Formula  Symmetry  Case  Theory  Remark  Result
rhombohedral Gd2SeP  R-3m  +1.5% (0001) biaxial strain, out-of-plane dimension fixed  r²SCAN  -  average Fermi velocity 5.988 10⁵ m/s; highest spin moment of any atom 6.810 μ_B
trigonal Ag2AuSn  P3m1  -  r²SCAN  -  average Fermi velocity 10.58 10⁵ m/s
trigonal SnBiF  P3m1  -  optB88-vdW  doubtful  average Fermi velocity 5.625 10⁵ m/s
CsCl-type LiAg  -  -  LDA (VWN)  doubtful  average Fermi velocity 8.633 10⁵ m/s
tetragonal TaHfN2  P4/mmm  -  GGA-PBE  -  average Fermi velocity 9.947 10⁵ m/s
orthorhombic TaNbAsP  Imm2  (001) plane strained biaxially by -0.75%  GGA-PBE  -  average Fermi velocity 3.272 10⁵ m/s; energy relative to the unstrained structure 2.129 meV atom⁻¹; avg. in-plane stress (+ = tension) -2.571 GPa
cubic HgZn2Sn  F-43m  -  RPBE  -  average Fermi velocity 11.06 10⁵ m/s
hexagonal Ti2SiGe  P-6m2  -  DFT-LDA  -  average Fermi velocity 3.009 10⁵ m/s
CsCl-type lead selenide  -  -  DFT-LDA  -  average Fermi velocity 4.767 10⁵ m/s
TiV  Pmmn  on the lattice of TiTa  GGA-PBEsol  doubtful  average Fermi velocity 2.077 10⁵ m/s
cubic MnIrIn2  Fm-3m  pressurized to 3 GPa  DFT-LDA  -  average Fermi velocity 3.183 10⁵ m/s; highest spin moment of any atom 3.390 μ_B
rhombohedral NaRhO2  R-3m  -  GGA-PBE  -  average Fermi velocity 1.508 10⁵ m/s